First-principles data

Compound & Space group & Case & Method & Remark & Electron affinity [eV] \\
\hline
tetragonal MgAg$_{2}$SiS$_{4}$ (100) & I$\bar{4}$2m, tetragonal & film thickness 5.5 Å & r2SCAN & - & 3.25 \\
InAl4As3Sb2 & Cm & (010) surface, 4.2 Å film & PBEsol & - & 3.76 \\
monoclinic InMnF$_{3}$ (100) & C2/m, monoclinic & film thickness 21.6 Å & r2SCAN & not the ground state & 2.76 \\
CaInO2Cl & C2/m & (100) surface, 21.6 Å film & PBEsol & - & 4.33 \\
wurtzite manganese selenide (10$\bar{1}$0) & - & film thickness 7.2 Å & HSE06 & not the ground state & 3.31 \\
rhombohedral CsLiTlBi (11$\bar{2}$0) & R3m, rhombohedral & film thickness 7.3 Å & PBEsol & - & 2.76 \\
BeZn$_{2}$Te$_{3}$ & - & slab model of the (100) surface, approximately 8 Å thick, {110} in cubic notation, with selenium replacing the outermost tellurium & TASK & - & 2.69 \\
trigonal Y$_{2}$CF$_{2}$ (11$\bar{2}$0) & P$\bar{3}$m1, trigonal & film thickness 7.3 Å & HSE06 & - & 1.52 \\